DFT results

According to HSE, an interface-adjacent H interstitial at the coherent Al₀.₂₅Ga₀.₇₅N/GaN(0001) heterointerface (GaN side of interface 1 ((0001) Ga face, adjoining Al₀.₂₅Ga₀.₇₅N), distance 2.7 Å, bonded neighbors 1 N for charge +1 and 3 Ga for charge -1) (remark: one site in one model; a metastable level; this method missed its lab check) has a (0/-1) charge transition level above the VBM of GaN of 2.02 eV, an EC − Et (0/-1, GaN) of 1.19 eV, a (0/-1) charge transition level above the VBM of Al₀.₂₅Ga₀.₇₅N of 2.26 eV and an EC − Et (0/-1, Al₀.₂₅Ga₀.₇₅N) of 1.46 eV.
According to r²SCAN, an O vacancy with added F near the interface of SiO2 on the polar faces of GaN (depth 0.7 Å in a-SiO₂ from interface 1 with the Ga face (0001) of GaN) (remark: one site in one model; the same calculation in HSE06 missed its lab check) has a (+1/0) charge transition level above the VBM of GaN of 2.21 eV.
At the TASK level, an N dangling bond (backed by three Ga) with O in place of the N near the interface of Al2SiO5 on GaN(0001) (1.2 Å into the GaN from interface 2, the N face, (000-1), of GaN against Al2SiO5) (remark: one site in one model; one charge is only metastable; the same calculation in HSE06 missed its lab check) shows a (+2/+1) charge transition level above the VBM of GaN of -0.59 eV.
According to HSE, near-interface O vacancy in Al₂O₃/GaN(0001) (2.7 Å inside the a-Al₂O₃ layer, measured from interface 1 with the Ga-face (0001) of GaN, site bonded to 3 Al atoms) (remark: one site in one model; one charge is only metastable; includes a wider rearrangement of the stack; the carrier is trapped on other atoms nearby; not converged with the cell's size; a lower structure may be missing; this method missed its lab check) has a (+2/+1) charge transition level above the VBM of GaN of 4.01 eV, an EC − Et (+2/+1, GaN) of -0.80 eV, a (+2/+1) charge transition level above the VBM of amorphous Al₂O₃ of 4.72 eV and a (+2/+1) charge transition level below the CBM of amorphous Al₂O₃ of 0.72 eV.
At the r²SCAN level, an N vacancy near the Si₃N₄/GaN interface, polar faces of GaN (4.0 Å inside the a-Si₃N₄ layer, measured from interface 2 with the N-face (0001̄) of GaN, site bonded to 3 Si atoms) (remark: one site in one model; a metastable level in HSE06; the same calculation in HSE06 missed its lab check) shows a (+2/+1) charge transition level above the VBM of GaN of 0.71 eV.
According to HSE, an Ga3≡N• dangling bond near the HfO₂/GaN(0001) interface (interface 2 (HfO₂ on N-polar GaN(0001̄)), 1.3 Å into the GaN) (remark: one site in one model; a metastable level; the defect moves or rebonds away from this site; this method failed its lab check on Si and SiC) has a (+1/0) charge transition level above the VBM of GaN of 1.53 eV, an EC − Et (+1/0, GaN) of 1.68 eV, a (+1/0) charge transition level above the VBM of amorphous HfO₂ of 2.20 eV and a (+1/0) charge transition level below the CBM of amorphous HfO₂ of 3.35 eV.
According to r²SCAN, an interface-adjacent H interstitial at the coherent Al₀.₅Ga₀.₅N/GaN(0001) heterointerface (2.4 Å into the Al0.5Ga0.5N from interface 1, the Ga face, (0001), of GaN against Al0.5Ga0.5N, bonded to 1 N at charge +1, bonded to 2 Al + 1 Ga at charge -1) (remark: one site in one model; one charge is only metastable; its depth differs with its charge; the same calculation in HSE06 missed its lab check) has a (+1/0) charge transition level above the VBM of GaN of 2.98 eV.